[PBEsol+DMFT] (111)-oriented cubic Ti₂Co₆B surface (Fm3̄m), 4.2 Å thick film: computed bandgap = 0.0 eV
[DFT-PBEsol] CdInGaSiAs4 (I-4): computed bandgap = 0.2 eV
[PBE0-1/3] monoclinic Sn₄Hg₂Se₂STe₃ (Pm): computed bandgap = 1.8 eV
[hybrid DFT (HSE06)] AgInSe2 (P21): computed bandgap = 0.6 eV [lab value: AgInSe2 (chalcopyrite, I-42d): band gap 1.2 eV (direct)]